| formula | symmetry | method | result |
|---|---|---|---|
| triclinic F3 O3 V2 | P1 | r2SCAN+U | hole effective mass at 8° from the b axis 45 m0 |
| Rb2K2ZnBi2 | R-3m | r2SCAN+rVV10 | hole effective mass in the ab plane 2.0 m0; hole eff. mass (c direction) 3.3 m0 |
| rhombohedral Na2 O8 Pb1 Se2 | R-3m | r²SCAN | hole effective mass in the ab plane 2.2 m0; hole eff. mass (c direction) 2.4 m0 |
| monoclinic Ga1 P1 Si1 Sr2 | P21/m | r2SCAN+rVV10 | mh* along b 0.11 m0; effective mass of holes at 5° to the ab-plane normal 0.76 m0; hole effective mass mh* at 5° from [100] 1.5 m0 |